Computed values

1. Si2N2O (space group Cmc2_1), at 3 GPa: DFT-PBEsol longest distance from O to its first shell of neighbours 1.630 Å, change in volume -2.506 %